Calculated properties

Crystal	Method	Result
WC gate on 2.3-nm-thick HfO2 and 0.5-nm-thick SiO2 with a capping plane containing 1 Al and an oxygen plane containing 3 N	VASP (PBE)	Vth 0.118 V; log₁₀ of the gate current density Jg -4.12 A/cm²; metal gate EWF 4.32 eV
TiN gate on 2.4-nm-thick HfO2 and 0.7-nm-thick SiO2 with 3 oxygen-plane and 4 contact-plane vacancies, a capping plane containing 1 Al and 2 Zr, and a second plane containing 2 O	VASP (PBE)	Vth -0.167 V; log₁₀ of the gate current density Jg -4.32 A/cm²; metal gate EWF 4.05 eV
TiC/HfO2/SiO2 structure (t_HfO2 = 2.2 nm, t_SiO2 = 0.4 nm) whose cap plane contains 1 Al, oxygen plane 3 empty site(s), contact plane 4 empty site(s) and second plane 1 N plus 2 O	drift-diffusion with the PBEsol/HSE06 barrier	Vth 0.662 V; areal carrier density in the channel 0.906 10¹²/cm²
NbN gate on 1.4 nm HfO2 with a 0.8 nm SiO2 interfacial layer (1 C + 2 N in the O plane, 3 Hf + 1 Y in the contact plane, 4 C in the 2nd plane)	drift-diffusion with the PBEsol barrier (HSE06 oxide band edges)	Vth -0.117 V
HKMG stack (MoC gate, 1.8 nm HfO2 HK, 0.4 nm SiO2 IL, O plane containing 3 N)	VASP (PBE)	Vth 0.221 V; log₁₀ of the gate current density Jg -1.74 A/cm²; metal gate EWF 4.41 eV
HfN/HfO2 (2.2 nm)/SiO2 (0.5 nm) with 1 C and 2 N in the oxygen plane	drift-diffusion with the PBEsol/HSE06 barrier	Vth -0.0250 V; areal carrier density in the channel 12.9 10¹²/cm²
TaC gate on 1.8 nm HfO2 with a 0.5 nm SiO2 interfacial layer, 3 N in the oxygen plane and 2 Hf in the plane of contact	our DFT code (LDA)	Vth -0.0637 V; log₁₀ of the gate current density Jg -1.20 A/cm²; metal gate EWF 4.13 eV; work of separation W_sep 7.81 J/m2